{"compound": "O vacancy decorated with 2 F atoms near the amorphous Al2O3/amorphous InGaZn4O7 interface", "system": "distance from interface 1 into the amorphous InGaZn4O7: 2.2 Å", "method": "r²SCAN", "remark": "one site in one model; a lower structure may be missing; not checked against measurements", "binding energy (positive if bound) relative to 2 separate atoms of interstitial F 7.0 Å into the amorphous InGaZn4O7 (Fermi level at the VBM of amorphous InGaZn4O7) [eV]": 1.71, "binding energy (positive if bound) relative to 2 separate atoms of interstitial F 7.0 Å into the amorphous InGaZn4O7 (Fermi level at mid-gap of amorphous InGaZn4O7) [eV]": 1.71}